First-principles data

1. alpha-Al$_{2}$O$_{3}$, complex of substitutional Y on the Al site and substitutional Zn on the Al site, in its lowest form at each charge: DD-r²SCAN (remark: not checked against measurements) charge-state +1 relaxation volume, Fermi level pinned to the valence band edge 19.5 Å3, defect relaxation volume in charge state +1 at E$_{F}$ = E$_{CBM}$ 27.6 Å3
2. 3C-GaP, substitutional Os on the Ga site, net spin 2 μB at charge -1 and 3 μB at charge -2: HISS (remark: the spin is unsure; such values missed their lab check) Franck–Condon relaxation energy in charge state -1 after a vertical transition from charge state -2 0.17 eV, Huang-Rhys parameter for charge state -1, from the relaxed geometry of charge state -2 8.4, effective phonon energy ħΩ in charge state -1, along the -1/-2 configuration coordinate 19 meV, Franck–Condon relaxation energy in charge state -2 after a vertical transition from charge state -1 0.16 eV, Huang-Rhys parameter for charge state -2, from the relaxed geometry of charge state -1 8.0, effective phonon energy ħΩ in charge state -2, along the -1/-2 configuration coordinate 18 meV
3. bare Al(111) surface, C atom (bonded to 3 H and N; C-N 1.45 Å; one of 4 alike) of intact adsorbed Sn(NMe2)4, coverage 0.91 per nm²: PBEsol ΔSCF on r²SCAN+rVV10 geometries (remark: its lab check passed, but had no case like this; partly dissociated, with a bond stretched by over 18%; at best metastable, as a reacted form is lower; the hole is probably overscreened in this small cell; a charge-transfer final state, so the main line may lie higher) E$_{B}$(C 1s) (E$_{F}$ = 0, calibrated to one experimental line) 285.71 eV
4. indium gallium oxide (amorphous, 1 In per 2 Ga), O atom (bonded to 3 In and 1 Ga; 3.94 Å from the defect) at an O vacancy (charge +2; the missing O was bonded to 2 In and 1 Ga; nearest metals Ga at 2.1 Å, In at 2.2 Å, In at 2.4 Å, Ga at 2.9 Å and Ga at 3.4 Å): HSE06 on r²SCAN geometries (remark: such values missed their lab check; a learned potential made the glass; the sign means little, as η is near 1) C_Q(¹⁷O) 1.61 MHz
5. amorphous In-Ga-Zn oxide (In:Ga:Zn = 3:1:1), In atom (bonded to 6 O at 2.09 to 2.50 Å), defect-free, quenched sample 8: r2SCAN (remark: such values missed their lab check, which had only other elements; a learned potential made the glass) C_Q(¹¹⁵In) -239 MHz, η (EFG) 0.77
6. protonolysis reaction RhH(CO)$_{4}$ + CH$_{3}$C(O)OH → Rh(CH$_{3}$C(O)O)(CO)$_{4}$ + H$_{2}$ in the gas phase: PBE0-D3(BJ)//ωB97X-D3(BJ) (remark: the same calculation in ωB97M-V missed its lab check on transition metals' reaction enthalpies) enthalpy of reaction at 298 K 61.7 kJ/mol
7. bare Ge(100), with buckled dimers (p(2×2)), adsorbed product of the step Ta(NMe2)5 → Ta(NMe2)4* + NMe2*, coverage 0.78 per nm²: r²SCAN on r²SCAN+rVV10 geometries (remark: the product may have lower forms) vacuum level (VL) shift due to the adsorbate, referenced to the adsorbate-free surface -1.59 eV
8. β-Ga$_{2}$O$_{3}$, substitutional Mn on the Ga site, charge -1, spin 5/2, on the Ga site with 6 O at a mean 2.00 Å, about Cs symmetry, nucleus: Ga with 4 O at 1.80 to 1.87 Å, 3.37 Å from the atom with the most spin, mean of 2 alike: r²SCAN on HSE06 geometries (remark: the isotropic part lacks core polarization; in a test radical the isotropic part was over 25% off the all-electron value) isotropic hf interaction constant a of ⁶⁹Ga 12.8 MHz, axial hyperfine coupling constant b of ⁶⁹Ga (with A∥ = a + 2b) 0.48 MHz
9. tetragonal ruthenium oxide RuO$_{2}$ [No. 136], rutile-type structure, in tension along [110], other stresses relaxed: r2SCAN (remark: not checked against measurements; run without spin, though a magnetic state lies lower at the highest stress; approximate; only a few wavevectors were tested) critical true stress σ$_{c}$ (phonon instability occurs first) 17.3 GPa, tensile engineering strain at first instability 4.3 %
10. phosphosilicate glass with one P to eight Si (modelled as Si32P4O74), reaction P=O + HCl → P(Cl)-OH of one molecule with one P=O bond, at one 1.45 Å bond picked as typical, with the attacked P bonded to O at 1.45, O at 1.55, O at 1.55 and O at 1.59 Å, and the double bond's O to 1 P: transition-state theory on r²SCAN+rVV10 (remark: not checked against measurements; the glass is a bond-switching model; may be several orders of magnitude too high; rough, as the saddle's unstable mode wasn't resolved; no tunnelling or back reaction) lg k at 25 °C (rate constant k in s⁻¹, reactant molecule already beside the bond) -14.1, log10 of the number of reactions per bond per second at 25 °C when equilibrated with the gas at 1 bar -16.4
11. underdense amorphous InGaZnO$_{4}$ of density 4.75 g/cm³, 7 non-hydroxyl O atoms (those within 4 Å of the defect) at two interstitial H from a split H2 (charge 0; as one H on metal and a hydroxyl; the metals nearest to either H are Zn at 1.6 Å, Ga at 2.5 Å, Zn at 2.5 Å, Ga at 3.2 Å and In at 3.7 Å): r2SCAN (remark: not checked against measurements; a learned potential made the glass) mean initial-state chemical shift in O 1s binding energy with respect to the same sites in the defect-free host -0.05 eV
12. AlCl3/CoAl(110) adsorption system (Al/Co-terminated, 6.6 CO/nm² preadsorbed), 0.91 nm² cell: optB88-vdW//rev-vdW-DF2 (remark: the same calculation in rev-vdW-DF2 missed its lab check on clean surfaces; the layer rearranges into a higher form than its reference, and a lower one may exist) E$_{ad}$ (negative = bound) -1.41 eV
13. amorphous indium gallium zinc oxide with an atomic ratio of In:Ga:Zn = 1:2:1, O atom (bonded to 1 In, 1 Ga and 1 Zn at 1.84 to 2.06 Å), defect-free, quenched sample 8: HSE06 on r²SCAN geometries (remark: such values missed their lab check; a learned potential made the glass) C_Q(¹⁷O) 5.49 MHz
14. an extra Sn atom in amorphous Si2N2O, Fermi level at mid-gap: r²SCAN+rVV10 on r²SCAN geometries (remark: not checked against measurements; a learned potential made the glass; no lower charge was tried; the guest binds to a flaw of the glass in some cells) q of the most stable charge state 0.00 e
15. ZnF2(110) with one added ZnF2 unit, ligand transfer F* + Al(CH3)3 → CH3* + AlF(CH3)2, which hands CH3 to the added Zn atom (originally bonded to 5 F), 1.65 nm² cell: r²SCAN+rVV10 (remark: not checked against measurements; a surface atom is also pulled from its site) ΔE (separated reactants → separated products) -0.75 eV, final-state energy before desorption, relative to the separated reactants -2.98 eV, energy change on desorption of the gaseous product 2.23 eV
16. amorphous As2Se3, reaction As-Se + NH3 → As-NH2 + H-Se of one molecule with one As-Se bond, mean over 3 typical bonds: rev-vdW-DF2 on r²SCAN+rVV10 geometries (remark: barely checked against measurements; a learned potential made the glass; probably about 0.2 eV too low, to judge by coupled cluster on molecules; at some sites the attacked bond doesn't fully break; a higher saddle may lie on the way; at some sites a higher saddle may lie on the way) transition-state energy relative to the gas-phase molecule and pristine glass 1.34 eV
17. scandium-doped HfO$_{2}$, antipolar orthorhombic phase (Pbca), 12.5% of cation sites doped, 3.12% of oxygen sites vacant as compensation, clamped to the polar phase's (001) plane at -2% biaxial strain, in its own lowest orientation, one quasi-random Hf28Sc4O62 cell: r2SCAN (remark: not checked against measurements) ΔE relative to the polar Pca2_1 film -41.3 meV per formula unit
18. lone Y ad-atom on Hf(0001): transition-state theory on RPBE with PBEsol's prefactor (remark: the same calculation in r2SCAN+rVV10 missed its lab check on barriers; the slab's magnetism may be an artefact; only a scale, as the barrier is under 3 kT) hopping rate per path in the easiest direction at 100 °C 1.1e+11 s⁻¹, hopping rate per path in the easiest direction at 250 °C 2.4e+11 s⁻¹, hopping rate per path in the easiest direction at 400 °C 3.7e+11 s⁻¹
19. GaAlSb2 [P-4m2], I on Sb's site, an ordered alloy: r²SCAN+rVV10 Q$_{Bader}$(I), q = +2 -0.68 e, Q$_{Bader}$(I), q = 0 -0.73 e
20. gaseous Rh(OMe)3, name: trimethoxorhodium: binary-encounter-Bethe (BEB) theory on G0W0 levels//ωB97X-D3(BJ) (remark: not checked against measurements) peak electron-impact total ionization cross section (TICS) 21.1 Å², electron energy E$_{max}$ at peak ionization cross section 82 eV
21. cubic titanium nitride TiN [No. 225], C at a vacancy trap on the N sublattice, C next to 6 Ti: PBEsol on rescaled r²SCAN geometries (remark: not checked against measurements) E$_{b}$ of interstitial C to the vacancy (no ZPE, E$_{b}$ > 0 for attraction) 6.74 eV, E$_{b}$(C–vacancy) for interstitial C (positive = bound, incl. r²SCAN ZPE) 6.74 eV
22. low quartz (SiO$_{2}$), complex of substitutional As on the Si site and substitutional S on the O site, charge 0, spin 1/2, about C1 symmetry, nucleus: O with 2 Si at 1.62 Å, 2.94 Å from the atom with the most spin: HSE06 isotropic ¹⁷O HFCC -6.00 MHz, ¹⁷O dipolar hyperfine coupling T (A∥ = a$_{iso}$ + 2T) -1.57 MHz, nuclear quadrupole coupling constant of ¹⁷O -5.65 MHz, quadrupole asymmetry parameter 0.19, integrated spin magnetization in the atom's Voronoi volume 0.013 electrons, s-projected spin magnetization within the atom's PAW sphere 0.001 electrons
23. zinc-blende-type Al$_{0.67}$Sc$_{0.33}$N alloyed with Zn and Ti at cation fractions of 8.33% and 8.33%, respectively, stress-free, one quasi-random Al24Sc16Ti4Zn4N48 cell: HSE06 on r²SCAN+rVV10 geometries (remark: this method missed its lab check) calculated energy gap (counting any defect levels) 2.87 eV
24. monoclinic ordered Sc$_{0.125}$Al$_{0.875}$N [No. 8], substitutional Ca on the Al site, an ordered alloy, on the 2a site with 4 N neighbours at a mean 1.91 Å: r²SCAN with HSE06 band edges + a polaron self-interaction correction (remark: this method missed its lab check on levels) no-phonon line energy for electron trapping by the defect in charge state 0 3.98 eV, reorganisation energy λ for electron capture by a centre of charge 0 0.67 eV, average vibrational quantum for electron capture by a centre of charge 0 75 meV, lower bound on the Huang–Rhys factor S for electron capture in charge state 0 9.0, classical nonradiative multiphonon (NMP) barrier for electron capture in charge state 0 4.05 eV, emission linewidth at 300 K for electron capture by the 0 charge state 0.56 eV